Task: estimate the DFT (r2SCAN) result for Pd2Ni(0 1 0) (No. 71) (9.2 Å thick film).
Answer: average DOS within approximately ±0.2 eV of the Fermi level 1.062 states/eV per atom, spin polarization near the Fermi level -67.46 % and largest atomic spin magnetic moment 1.161 Bohr magnetons

Task: estimate the DFT (r2SCAN) result for RuTlTeO6(11-20) (No. 149) (5.3 Å thick film).
Answer: average DOS within approximately ±0.2 eV of the Fermi level 0.238 states/eV per atom, spin polarization near the Fermi level 36.63 % and largest atomic spin magnetic moment 0.468 Bohr magnetons

Task: estimate the vdW-DF result for the (110) surface of BaSr3Zn2 (P4mm) (11.1 Å film) (remark: doubtful).
Answer: average DOS within approximately ±0.2 eV of the Fermi level 0.898 states/eV per atom

Q: What does hybrid DFT (HSE06) give for the (100) surface of CoPdNi (C2/m) (21.3 Å film)?
A: The average DOS within approximately ±0.2 eV of the Fermi level is 0.306 states/eV per atom, the spin polarization near the Fermi level is -30.16 % and the largest atomic spin magnetic moment is 2.263 Bohr magnetons.

Task: estimate the r2SCAN+rVV10 result for La2RhAs2(11-20) (No. 194) (8.5 Å thick film).
Answer: average DOS within approximately ±0.2 eV of the Fermi level 0.680 states/eV per atom

Task: estimate the HISS result for TaNbCrFe(1 1 0) (No. 99) (4.3 Å thick film).
Answer: average DOS within approximately ±0.2 eV of the Fermi level 0.579 states/eV per atom, spin polarization near the Fermi level -17.22 % and largest atomic spin magnetic moment 3.283 Bohr magnetons

Task: estimate the hybrid DFT (HSE06) result for PtAu(0 0 1) (No. 129) (8.1 Å thick film).
Answer: average DOS within approximately ±0.2 eV of the Fermi level 0.609 states/eV per atom

Task: estimate the DFT (r2SCAN) result for the (11-20) surface of InSn (P-6m2) (19.4 Å film) (remark: doubtful).
Answer: average DOS within approximately ±0.2 eV of the Fermi level 0.557 states/eV per atom

Q: What does DFT (PBEsol) give for Ag3Al (R-3m)?
A: The average DOS within approximately ±0.2 eV of the Fermi level is 0.295 states/eV per atom.

Q: What does SCAN+rVV10 give for Ba2MgAu (No. 160)?
A: The average DOS within approximately ±0.2 eV of the Fermi level is 0.856 states/eV per atom and the average Fermi velocity is 3.653 10⁵ m/s.

Task: estimate the optPBE-vdW result for CeCoGe3(1 0 0) (No. 107) (4.3 Å thick film).
Answer: average DOS within approximately ±0.2 eV of the Fermi level 1.315 states/eV per atom

Q: What does hybrid DFT (HSE06) give for Y3Ni2AuIn3 (No. 189)?
A: The average DOS within approximately ±0.2 eV of the Fermi level is 0.474 states/eV per atom.

Task: estimate the SOGGA result for a 2D sheet of ScGeTe4 (No. 36) (2L).
Answer: average DOS within approximately ±0.2 eV of the Fermi level 0.395 states/eV per atom

Task: estimate the DFT (r2SCAN) result for TaMo(0 1 0) (No. 12) (4.5 Å thick film).
Answer: average DOS within approximately ±0.2 eV of the Fermi level 1.312 states/eV per atom

Task: estimate the hybrid DFT (HSE06) result for the (100) surface of V5Al (Cmmm) (4.3 Å film).
Answer: average DOS within approximately ±0.2 eV of the Fermi level 0.717 states/eV per atom

Q: What does HSE12s give for Pt2AuZn6(0 1 0) (No. 12) (3.8 Å thick film)?
A: The average DOS within approximately ±0.2 eV of the Fermi level is 0.270 states/eV per atom.